rhombohedral NiCu6 [No. 166] by SCAN+rVV10 (remark: doubtful: it includes the strain energy of another functional's geometry) → E_f 0.05 eV/atom